First-principles data

We ran optB88-vdW//rev-vdW-DF2 on HCl* → Cl* + H* on Si-terminated NbSi$_2$(10-12) with 5.2 Cl/nm² preadsorbed (1.53 nm² cell) (remark: the same calculation in rev-vdW-DF2 missed its lab check on clean surfaces' barriers; the clean surface's value is doubtful) and found that its change in transition-state energy from the clean surface, with both energies relative to the gas is 0.15 eV.

When an O atom (bonded to 1 Ga and 2 Zn; 3.24 Å from the defect) at an O vacancy holding one H (charge -1; as H on metal; the missing O was bonded to 4 Zn; nearest metals Zn at 1.6 Å, Zn at 1.7 Å, Zn at 1.7 Å, Zn at 2.2 Å and Zn at 3.5 Å) in amorphous Ga-Zn-O with Ga:Zn = 1:5 is calculated with DFT-r2SCAN (remark: not checked against measurements; a learned potential made the glass; metals trap two of the electrons, and in HSE06 such forms are almost never as stable as charge +1; without the cell's charged background, about 0.2 eV higher per unit of positive charge; with the core hole its sign may differ), the initial-state chemical shift of the O 1s binding energy from its mean in the defect-free film is -0.34 eV and the defect-induced initial-state shift in the O 1s binding energy of the same atom is -0.17 eV.

When an N vacancy near the interface of SiO2 on Si3N4 (model 2) (2.2 Å into the amorphous Si3N4 from interface 2, at a site bonded to 3 Si) is calculated with DFT-HSE06 (remark: one site in one model; the glass itself may hold the carrier; the defect moves or rebonds away from this site; this method missed its lab check), the E(-1/-3) − E$_V$, with E$_V$ of amorphous Si$_3$N$_4$ is 4.28 eV, the energy from the -1/-3 transition level up to the amorphous Si$_3$N$_4$ CBM is 0.16 eV, the E(-1/-3) − E$_V$, with E$_V$ of amorphous SiO$_2$ is 6.90 eV and the energy from the -1/-3 transition level up to the amorphous SiO$_2$ CBM is 0.57 eV.

We ran RPBE//rev-vdW-DF2 on the reaction Ru(acac)2(CO)2* → Ru(CH3C(O)CC(CH3)O)(acac)(CO)2* + H* on Al-terminated RuAl(100) precovered with 14.9 Al per nm² (1.61 nm² cell, acac: acetylacetonate) (remark: the program warned about an electronic state; an adsorbed state may be short-lived; the layer is metastable; the reactant is unbound in this method, so this means little) and found that its activation barrier relative to the adsorbed reactant is 1.68 eV.

When a N-for-O substitution next to a Ti-for-In substitution (NO–TiIn) in bixbyite In$_2$O$_3$ (in its lowest form at each charge) is calculated with DFT-HSE06 (remark: the supercell may bias an open shell's anisotropy; not checked against measurements), the P$_{min}$ (q = +3, E$_F$ at VBM), lowest principal value of the elastic dipole tensor P$_{ij}$ (P > 0 for expansion) is 1.2 eV, the second-largest principal value of the elastic dipole tensor P$_{ij}$ at q = +3 with the Fermi level at the valence band edge (positive sign for expansion) is 3.3 eV and the elastic dipole tensor, max. principal value (q = +3, E$_F$ at VBM, > 0 for expansion) is 7.3 eV.

When the formation of Al(CH$_3$)$_2$* and H* from AlH(CH$_3$)$_2$* on the Al/Ir-terminated IrAl(110) slab with F preadsorbed at an areal density of 9.8 nm⁻² (1.02 nm² cell) is calculated with harmonic transition-state theory on optB88-vdW//rev-vdW-DF2 (remark: the same calculation in rev-vdW-DF2 missed its lab check on clean surfaces' barriers; the surface itself rearranges; the layer rearranges into a higher form than its reference, and a lower one may exist; an adsorbed state may be short-lived; it may split as it lands; the layer has a lower arrangement that the search missed; the saddle has no imaginary mode on a rigid slab; the search may have missed a lower arrangement of the layer; may include a further rebuilding of the surface), the log10 k$_f$(200 °C) in s⁻¹ is 9.8, the log10 k$_f$(300 °C) in s⁻¹ is 10.4 and the log10 k$_f$(400 °C) in s⁻¹ is 10.8.

When an added N atom (bonded to 1 Zr at 1.95 Å and 2 Hf at 2.00 to 2.59 Å; 0.8 Å into the orthorhombic Hf0.5Zr0.5O2 from the interface) at an O vacancy with added N (charge -1; 0.8 Å into the orthorhombic Hf0.5Zr0.5O2 from the interface) in a stack of layer of (100)-oriented o-Hf$_{0.5}$Zr$_{0.5}$O$_2$ with an amorphous SiO$_2$ underlayer is calculated with DFT-HSE06 (remark: one small model of the interface; the alloy is an ordered stand-in), the ground-state intrinsic atomic orbital charge q$_{IAO}$ of N is -0.86 e.

When the band of the rock of CH3 bonded to Si (mixed with the rock of CH3 bonded to Ru and Si; the lower in wavenumber of 2 such; one mode per cell) at the reacting site before the step SiMe3* → SiMe2* + Me* (earlier: SiMe3(NMe2) dissociates at its bond to NMe2) on clean Ru(0001) surface (1.0 nm² cell) is calculated with r²SCAN+rVV10, the share of the assigned vibration in the band is 50 %.

When the aqueous oxidation of the Si-Si bond of Si(OSiH3)(SiH3)(OH)-SiH3 (a cluster model of silicon with oxygen) by peracetic acid (3 further explicit waters, etchant at 1 mol/L, multistep oxidation) is calculated with LC-ωPBE-D3(BJ)/SMD//B3LYP-D4 (remark: this method missed its lab check), the Gibbs free energy of the intermediate (adduct) relative to the separated reactants at 25 °C is 67.3 kJ mol⁻¹ and the TS2 free energy at 25 °C referenced to infinitely separated reactants (Si-O bond making, Si-Si and O-O bond breaking) is 97.7 kJ mol⁻¹.

When an Os-for-Ga substitution (OsGa) in zinc-blende GaP (net spin 1 μB at charge 0 and 2 μB at charge -1) is calculated with DFT-r2SCAN (remark: the spin is unsure), the configuration-coordinate difference ΔQ between the q = 0 and q = -1 equilibrium geometries is 1.97 amu^½ Å and the peak atomic displacement for the 0/-1 charge-state pair is 0.09 Å.

We ran transition-state theory with Eckart tunneling on ωB97M-V//ωB97X-D3(BJ) on the protonolysis channel of the gas-phase Ga(CH$_3$)$_3$ + (CH$_3$)$_3$CNH$_2$ reaction leading to Ga((CH$_3$)$_3$CNH)(CH$_3$)$_2$ + CH$_4$ (remark: this method missed its lab check on rates) and found that its log10 of the bimolecular rate constant in cm³/(molecule·s) at 100 °C (high-pressure limit) is -23.5, its log10 of the bimolecular rate constant in cm³/(molecule·s) at 200 °C (high-pressure limit) is -21.9, its log10 of the bimolecular rate constant in cm³/(molecule·s) at 300 °C (high-pressure limit) is -20.7 and its log10 of the bimolecular rate constant in cm³/(molecule·s) at 400 °C (high-pressure limit) is -19.8.

We ran r²SCAN ΔSCF on an In atom (neighbours O at 2.12, 2.14, 2.15, 2.30 and 2.34 Å; nearest metal Zn at 3.18 Å) in amorphous In-Zn-O with In:Zn = 1:2 (defect-free, quenched sample 7) (remark: not checked against measurements; a learned potential made the glass) and found that its ΔBE(In 3d) relative to the In mean in the defect-free film is 0.54 eV.

We ran one-shot HSE06 on r²SCAN+rVV10 orbitals and geometries on an isolated slab with 8 metal-atom layers built from bulk P21/c Hf$_{0.5}$Zr$_{0.5}$O$_2$ in the (011) orientation (Hf and Zr in alternate planes, with 1 × (3 O replaced by 2 N) on each face per 38 Å² cell) (remark: not checked against measurements; the k-mesh can miss a band edge) and found that its electron affinity (EA) from the bulk conduction band minimum, higher-vacuum-level face is 0.64 eV and its electron affinity from the bulk CBM at the surface with the lower vacuum level is 0.60 eV.

When a Cl atom (bonded to W) of intact adsorbed WCl6 on HfO$_2$(-111) (monoclinic, hydroxylated, 2.3 terminal OH nm⁻² + 2.3 bridging OH nm⁻²) (coverage 0.76 per nm²) is calculated with r²SCAN on r²SCAN+rVV10 geometries (remark: at best metastable, as a reacted form is lower; a bond of the surface opens; less sure, as electrons probably drifted into a level that the hole pulls down), the Bader charge of Cl with the core hole (hole charge included) is 0.10 e and the ΔN$_{Bader}$ of the adsorbate (core-hole state minus ground state, overestimates charge transfer) is 0.29.

We ran DFT-HSE06 on a S-for-N substitution next to a Si-for-Al substitution (SN–SiAl) in w-AlN (charge +1, spin 1/2, about Cs symmetry, nucleus: Al with 4 N at 1.88 to 1.94 Å, 2.65 Å from the atom with the most spin, mean of 2 alike) and found that its ²⁷Al quadrupolar coupling constant is 3.53 MHz, its η$_Q$ is 0.53, its net unpaired spin inside the atomic Voronoi polyhedron is 0.077 electrons, its local s-channel spin population (PAW-sphere projection) is -0.001 electrons, its p-projected spin magnetization within the atom's PAW sphere is 0.007 electrons and its d-orbital spin population in the atom's PAW sphere is 0.012 electrons.

When gaseous Ti(OMe)4(AsH3)⁺ (doublet, in loosely held pieces, cation of: (arsine)tetramethoxotitanium) is calculated with ωB97X-D3(BJ), the shortest Ti–O distance is 1.744 Å and the Ti–As separation is 4.595 Å.

When a C atom (in C5HF6O2; bonded to O and 2 C, and to N of the surface; one of 2 alike) of reacted hexafluoroacetylacetone (enol) (split into C5HF6O2 (on N and Si) and H (on N)) on adsorbate-free β-Si$_3$N$_4$(0001) (coverage 0.67 per nm²) is calculated with r²SCAN+rVV10 (remark: the surface is metastable, as it has a lower form; other products may be lower), the C-O bond distance is 1.46 Å, the carbon–carbon bond length is 1.56 Å, the distance from adsorbate C to the bonded surface N atom is 1.47 Å and the height h above the top non-H atom of the adsorbate-free slab is 1.0 Å.

When a surface Ta atom (bonded to 5 N, and to S of the adsorbate; 0.6 Å below the adsorbate-free surface's top heavy atom) beside intact adsorbed MeSH on distorted, bare (100) slab of cubic TaN (coverage 0.65 per nm²) is calculated with r²SCAN ΔSCF on r²SCAN+rVV10 geometries (remark: its lab check passed, but had no case like this; the thin slab distorts; the surface is metastable, as it has a lower form; the slab is probably too thin, so it may be 0.4 eV off; its calibration, in a metal, may not carry over), the Ta 4f7/2 binding energy (referenced to the Fermi level, calibrated to one measured line) is 23.89 eV.

We ran DFT-PBEsol on isolated Ta(ads) on biaxially strained Al(111) (ε = −3%, compressive) (remark: the same calculation in r2SCAN+rVV10 missed its lab check on metal adatoms; the adatom is metastable, as it's lower once it enters or rearranges the surface) and found that its energy of adsorption from the free atom (negative for stable adsorption) is -5.625 eV.

We ran optB88-vdW//rev-vdW-DF2 on the reaction Ti(CH3CH(CH3)O)4* + H* → Ti(CH3CH(CH3)O)3* + CH3CH(CH3)OH* on Si/Ti-terminated C54-TiSi2(131) (axes a < b < c) (remark: the same calculation in rev-vdW-DF2 missed its lab check; the saddle is only one stage's, and another may be higher; DFT didn't follow the whole path) and found that its E$_{act}$ vs. separately adsorbed reactants is 1.51 eV.

When O-site C with added H close to the a-SiO$_2$/a-InGaZnO$_4$ interface (6.4 Å into the amorphous InGaZnO4 from interface 2) is calculated with TASK (remark: one site in one model; shallow levels aren't counted; includes a wider rearrangement of the stack; its depth differs with its charge), the equilibrium charge state for E$_F$ = E$_{VBM}$ of a-InGaZnO$_4$ is 7 e and the stable charge q with the Fermi energy at the amorphous InGaZnO$_4$ conduction-band edge is 3 e.

When La interstitial in a-Ru$_{46}$W$_{28}$N$_{26}$ (relaxed from the largest voids, mean over sites) is calculated with RPBE on r²SCAN geometries (remark: the same calculation in r2SCAN missed its lab check; a learned potential made the glass; a lower path may be missing; single hops understate the barrier to diffusion), the E$_m$ of the easiest single hop is 2.96 eV.

When ligand exchange between [MoO$_2$(C$_3$H$_2$O$_4$)(OH)(H$_2$O)]⁻ and C$_3$H$_4$O$_4$ yielding [MoO$_2$(C$_3$H$_2$O$_4$)(C$_3$H$_3$O$_4$)(H$_2$O)]⁻ and H$_2$O in aqueous solution (ligand, in any protonation state: malonate) is calculated with ωB97M-V/SMD//B3LYP-D4 with 12 explicit outer waters (remark: not checked against measurements, and ωB97M-V/SMD's mean absolute error on binding constants is 2.5 log units), the log K$_{eq}$ at 25 °C is -2.8 and the standard Gibbs free energy of reaction at 25 °C is 15.7 kJ mol⁻¹.

We ran HSE06//r²SCAN+rVV10 on tetragonal SrTiO$_3$(001) (TiO$_2$ termination), clean at the outset, after O→F exchange of 5.0 O per nm² with 2 F per O removed (1.21 nm² cell) (remark: a rebuilt layer, which a real surface needn't reach; the slab may be too thin) and found that its change in vacuum level on surface modification, aligned to the potential in the slab interior is 0.80 eV.